DFT results

Within ωB97M-V//r2SCAN+rVV10, the reaction B(CH3)3(g) → B(CH3)2* + CH3* (dissociative adsorption; B(CH3)2 goes to the C atom and CH3 to the Si atom) at an atom of a step's edge and a top atom bonded to it (bare Si and bare C) on otherwise H-passivated 4H-SiC(0001̄) surface with bilayer-high steps (cell cross-section 2.62 nm² parallel to the surface) (remark: not checked against measurements) is found to have a precursor-state adsorption energy before reaction (negative = bound) of -1.07 eV and a product energy referenced to the separated reactants of -3.07 eV.
Within r2SCAN+rVV10, the etch step (*N)2(*NH)ZrF + H2O(g) → (*N)2ZrF(OH)···*NH2 (H2O adding across the Zr-N back bond (to *NH); Zr in place of the reacting Si atom; the site also has a dative bond to *NH) on β-Si3N4(0001) with 6.0 NH2 and 6.0 NH per nm² (1.50 nm² cell) (remark: not checked against measurements) is found to have an adsorption energy of the pre-reaction complex (negative if exothermic) of -0.81 eV and a relative energy of the product (separated reactants = 0) of -1.14 eV.
Within RPBE//r2SCAN+rVV10, the reaction GeCl4(g) → GeCl3* + Cl* (dissociative adsorption; GeCl3 goes to the Ge atom and Cl to the Si atom) at the two atoms of one dimer (bare Si and bare Ge) on H-terminated Si(001)-(2×1) except at the reaction site (cell cross-section 2.36 nm² parallel to the surface) (remark: not checked against measurements) is found to have a precursor-state adsorption energy before reaction (negative = bound) of 0.20 eV and a product energy referenced to the separated reactants of -1.89 eV.
Within r2SCAN+rVV10, the reaction GeCl2(g) → GeCl2* (addition to dangling bonds; the Ge atom bridges the two sites) at the two atoms of one dimer (bare Ge and bare Ge) on H-terminated Ge(001)-(2×1) except at the reaction site (cell cross-section 2.56 nm² parallel to the surface) (remark: not checked against measurements; one of the step's bonds has already formed) is found to have a precursor-state adsorption energy before reaction (negative = bound) of -1.29 eV.
Within r2SCAN+rVV10, the etch step (*CH2)(*O)2SiF + H2O(g) → (*O)2SiF(OH) + *CH3 (H2O breaking the Si-C back bond; CH2 in place of one of the site's O neighbours) on α-cristobalite SiO₂(101) with a single-silanol density of 4.9 × 10^14 cm⁻² (simulation cell with a 1.63 nm² cross-section parallel to the surface) (remark: not checked against measurements) is found to have an adsorption energy of the unreacted molecule (negative = exothermic) of -0.60 eV and an energy of reaction, separated reactants to product of -0.13 eV.
Within r2SCAN+rVV10, the etch step (*Si)3Si(CH3) + HF(g) → (*Si)2SiF(CH3) + *SiH (HF breaking the Si-Si back bond) on CH₃-terminated Si(111) (one CH₃ per top-layer Si) (computational cell spanning 1.15 nm² in the surface plane) (remark: not checked against measurements) is found to have an adsorption energy of the pre-reaction complex (negative if exothermic) of -0.16 eV and a relative energy of the product (separated reactants = 0) of 0.08 eV.
Within HSE06-D3(BJ)//r2SCAN+rVV10, the reaction Hf(NMe2)4 → Hf(NMe2)3* + NMe2* (dissociative adsorption) on bare (101̄0) surface of wurtzite ZnO (cell cross-section 1.34 nm² parallel to the surface) (remark: not checked against measurements) is found to have a precursor-state adsorption energy before reaction (negative = bound) of -3.86 eV and a product energy referenced to the separated reactants of -3.82 eV.
The reaction Zn(C2H5)2(g) + H* → ZnC2H5* + C2H6(g) (exchange with a surface group; the molecule's C atom bonds to the surface group's H atom, and the rest of the molecule stays on the surface) at a surface P atom on H-covered InP(001)-2×2 (one H on each dimer, 1.39 nm² cell) was studied in r2SCAN+rVV10 (remark: not checked against measurements), where its precursor-state adsorption energy before reaction (negative = bound) equals -0.80 eV, its overall reaction energy, from separated reactants to separated products equals -1.36 eV, its energy of the adsorbed products relative to the separated reactants, before desorption equals -1.65 eV and its product desorption energy equals 0.29 eV.
The reaction Si2Cl6 → SiCl3* + SiCl3* (dissociative adsorption; SiCl3 = trichlorosilyl) on clean (100) surface of TiN (cell cross-section 1.16 nm² parallel to the surface) was studied in r2SCAN+rVV10 (remark: not checked against measurements), where its precursor-state adsorption energy before reaction (negative = bound) equals -3.07 eV, its product energy referenced to the separated reactants equals -2.90 eV and its energy of the product at the best site found, relative to the separated reactants equals -3.40 eV.
Within RPBE//r2SCAN+rVV10, the reaction SiH2Cl2(g) → SiH2Cl* + Cl* (dissociative adsorption) at the two atoms of one dimer (bare Si and bare Si) on hydrogen-covered Si(001)-(2×1) surface, apart from the reaction site, with one tin atom directly underneath that site (cell cross-section 2.36 nm² parallel to the surface) (remark: not checked against measurements) is found to have a precursor-state adsorption energy before reaction (negative = bound) of 0.12 eV and a product energy referenced to the separated reactants of -1.60 eV.
The reaction O-H* + ZnEt2 → O-ZnEt* + C2H6 (first ligand exchange) on hydroxylated monoclinic HfO₂(1̄11) with 2.3 terminal and 2.3 bridging OH/nm² (cell cross-section 1.31 nm² parallel to the surface) was studied in r2SCAN+rVV10 (remark: not checked against measurements), where its precursor-state adsorption energy before reaction (negative = bound) equals -1.60 eV, its overall reaction energy, from separated reactants to separated products equals -1.50 eV, its reaction energy at the most stable site found, from separated reactants to separated products equals -1.83 eV, its energy of the adsorbed products relative to the separated reactants, before desorption equals -1.90 eV and its product desorption energy equals 0.40 eV.
Within RPBE//r2SCAN+rVV10, the reaction Ru(EtCp)2 → C14H17Ru* + H* (dissociative adsorption) on bare Ru(0001) (1.01 nm² cell) (remark: not checked against measurements) is found to have a precursor-state adsorption energy before reaction (negative = bound) of 0.78 eV, a product energy referenced to the separated reactants of 1.21 eV and an energy of the product at the best site found, relative to the separated reactants of 1.06 eV.